With HISS, we obtain for a Si dangling bond (backed by one Ge, one O and one Si) near the interface of HfO2/SiO2 on Si0.75Ge0.25(001) strained to Si (0.6 Å into the Si0.75Ge0.25 from interface 1, the upper (001) face of Si0.75Ge0.25 against SiO2, total charge 0, reaction: Si• + H2O → Si-OH + H) (remark: one path at one site in one model; the released atom ends up bonded, not free; an end point may not be fully relaxed; the path dips below its end; the products have a lower arrangement; not checked against measurements) a FS energy referenced to the separated reactants, neutral dangling bond and gas-phase H₂O of -0.10 eV.

Calculations on a surface O atom (bonded to 2 Hf, and to Hf of the adsorbate; 1.4 Å below the adsorbate-free surface's top heavy atom) beside the adsorbed product of the step O-Hf(NEtMe)3* + H2O → O-Hf(NEtMe)2(OH)* + HNEtMe (earlier: Hf(NEtMe)4 binds at O-H and loses NEtMe as HNEtMe) on HfO₂ (amorphous, 6.7 surface OH per nm²) (coverage 0.84 per nm²) with HSE06 ΔSCF on r2SCAN+rVV10 geometries (remark: its lab check passed, but had no case like this; one small patch, and a learned potential made the glass; the product may have lower forms) yield an O 1s binding energy (referenced to the vacuum level of the adsorbate-free surface, calibrated to one measured line) of 534.48 eV and a XPS chemical shift of O 1s from the substrate component of 0.13 eV.

Calculations on one F atom replacing one O atom in amorphous In-Ga-Zn oxide (In:Ga:Zn atomic ratio 1:1:4) (at an O site originally bonded to Ga at 1.84 Å, Ga at 1.88 Å, Zn at 2.02 Å, Zn at 2.25 Å) with HSE06 (relaxed in HSE06) (remark: a learned potential made the glass; not checked against measurements; one site in one model; includes a lasting rearrangement of the glass) yield a Fermi level, counted upwards from the conduction band minimum, at which the ion takes two electrons and parts into a neutral O vacancy and a distant ion (charge +1) of 0.60 eV.

With optB86b-vdW on r2SCAN geometries, we obtain for vacancy-mediated migration of In in ScAl (Pm3̄m) (on Al's site, paired with a vacancy of Al) (remark: not checked against measurements) a vacancy–solute binding energy, positive for attraction of 0.05 eV.

With HSE, we obtain for Al on Zr's site next to a vacancy of O in HfZrO4 (Pc) (polar orthorhombic phase, Hf and Zr in alternate (001) planes, charge 0, spin 1/2, on the O site with 2 Hf and 2 Zr at a mean 2.19 Å, about C1 symmetry, nucleus: Al with 6 O at 1.90 to 2.14 Å, part of the defect, 3.8 Å from the atom with the most spin) an aluminum-27 nuclear quadrupole coupling eQV_zz/h of -4.21 MHz, an electric field gradient asymmetry parameter of 0.78 and a spin density integrated over the atom's Voronoi cell of 0.002 electrons.

With G0W0@ωB97X-D3(BJ)//ωB97X-D3(BJ), we obtain for gaseous Mo(CO)(PMe3) (name: carbonyl(trimethylphosphine)molybdenum) (remark: not checked against measurements) an electron binding energy of occupied level 13, numbered downward from the highest with degenerate levels taken together of 15.0 eV, an electron binding energy of occupied level 14, numbered downward from the highest with degenerate levels taken together of 15.4 eV, an electron binding energy of occupied level 15, numbered downward from the highest with degenerate levels taken together of 16.2 eV, an electron binding energy of occupied level 16, numbered downward from the highest with degenerate levels taken together of 17.9 eV, an electron binding energy of occupied level 17, numbered downward from the highest with degenerate levels taken together of 22.5 eV and an electron binding energy of occupied level 18, numbered downward from the highest with degenerate levels taken together of 24.4 eV.

With r²SCAN, we obtain for interstitial H near the interfaces of the ZrO₂/SiO₂/Si(001) structure (1.3 Å into the amorphous SiO2 from interface 1, the upper (001) face of Si against SiO2, bonded to 1 O at charge +1, bonded to 1 Si at charge -1) (remark: one site in one model; its rebonding leaves an atom further out short of a bond; not converged with the cell's size; its depth differs with its charge; the same calculation in HSE06 missed its lab check) an effective correlation energy U_eff at charge state 0 of 0.23 eV.

With rev-vdW-DF2, we obtain for the CH₃N* → CH₃* + N* step on the (101) face of Al/Cu-terminated θ-CuAl₂ (remark: this method missed its lab check) an activation energy (Ea) relative to the adsorbed reactant state of 1.92 eV.

With GGA-PBEsol, we obtain for N diffusion along the coincidence interface of Ru(0001) with N-terminated TiN(111) (matched at 16:13 surface cells, rotated by 13.9°, TiN strained by 0.3% and 0.3%) (remark: the same calculation in r2SCAN missed its lab check; an idealized interface; some host atoms leave their sites in the lowest form) an energy of N in the interstitial position above its ground-state configuration there of 0.00 eV.

Calculations on a surface O atom (bonded to H and Zn; accepting an H bond from O; 0.6 Å above the adsorbate-free surface's top heavy atom) beside the adsorbed product of the step O-SnMe3* + H2O → O-SnMe2(OH)* + CH4 (earlier: SnMe4 binds at O-H and loses Me as CH4) on hydroxylated wurtzite ZnO(0001) (5.6 bridging OH/nm²) (coverage 0.92 per nm²) with r2SCAN ΔSCF on r2SCAN+rVV10 geometries (remark: its lab check passed, but had no case like this; the slab has an unscreened polarization field; the slab's own field lowers the top's lines by roughly 0.2 eV against the substrate's; the product may have lower forms) yield an O 1s binding energy (referenced to the vacuum level of the adsorbate-free surface, calibrated to one measured line) of 534.13 eV, a XPS chemical shift of O 1s from the substrate component of 0.85 eV and an O 1s core-level shift excluding final-state screening, relative to the same line of the substrate of -0.30 eV.

Calculations on interstitial H near the interface of SiO2 on Si(001) under 1.5% biaxial tension (1.2 Å into the amorphous SiO2 from interface 1, bonded to 1 Si at charge +1, bonded to 1 H at charge -1) with TASK (remark: one site in one model; shallow levels aren't counted; includes a wider rearrangement of the stack; its rebonding leaves an atom further out short of a bond; the defect moves or rebonds away from this site; its depth differs with its charge) yield a preferred charge state for a Fermi level at the Si valence-band edge of 1 e and a defect charge state with the Fermi level at the Si conduction band edge of -1 e.

With HSE, we obtain for a Ga dangling bond with three N back-bonds and added SH near the Si₃N₄ interface on the polar faces of GaN (0.6 Å into the GaN from interface 1, the Ga face, (0001), of GaN against Si3N4) (remark: one site in one model; shallow levels aren't counted; a lower structure may be missing; the passivant also bonds to other atoms; a nearby site is lower; a lower state of another sort isn't counted; its depth differs with its charge) a lowest-energy charge state with the Fermi level at the GaN valence band edge of 2 e and a q (EF at GaN CBM) of 0.00 e.

With DD-PBE0 on HSE06 geometries, we obtain for Ti on Al's site next to Zr on Al's site in wurtzite AlN (P63mc) (charge +1, spin 1/2, about Cs symmetry, nucleus: Al with 4 N at 1.87 to 1.90 Å, 2.96 Å from the atom with the most spin, mean of 2 alike) an aluminum-27 nuclear quadrupole coupling eQV_zz/h of 3.76 MHz and a spin density integrated over the atom's Voronoi cell of 0.002 electrons.

Calculations on the reconfigured defect derived from N substituting for Al in Al₃Ir (P6₃/mmc) (begun on the 4f Al site) with r2SCAN + defect scattering theory (remark: not checked against measurements; the lattice has imaginary phonons in one or more functionals; may not be converged with the cell's size; a host atom left its site as it relaxed; may depend on the cell's size) yield a Δρ0,avg/c in the dilute limit of 80.1 μΩ cm per at.%, a Δρ0,a/c in the dilute limit of 76.3 μΩ cm per at.% and a c-axis residual resistivity per atomic percent in the dilute limit of 87.5 μΩ cm per at.%.

With r²SCAN, we obtain for a dangling-bond center P2O≡In• near the interface between Al₂O₃ and an In-terminated InP(001) substrate (0.5 Å into the InP from interface 1, the upper cation-terminated (001) face of InP against Al2O3, total charge 0, reaction: In-H → bare In + H in a nearby bond) (remark: one path at one site in one model; the bonds that change differ from those named; not checked against measurements) a forward activation energy of 1.36 eV, an activation energy of the reverse reaction of 0.53 eV and a ΔE = E_final − E_initial of 0.83 eV.

With r²SCAN, we obtain for a Ga atom (bonded to 4 O at 1.81 to 1.88 Å) in amorphous In-Ga-Zn oxide (In:Ga:Zn = 1:4:1) (defect-free, quenched sample 3) (remark: such values missed their lab check; a learned potential made the glass; the sign means little, as η is near 1) a ⁷¹Ga C_Q of 14.9 MHz and a quadrupolar asymmetry parameter ηQ of 0.94.